Computed values

We ran DFT-r2SCAN on Bi4Se12Si3 (I-43d) and found that its volume is 29.5 Å³/atom.
When Li31CmPO8Cl15 (P4mm) is calculated with DFT-r2SCAN, the volume is 13.8 Å³/atom.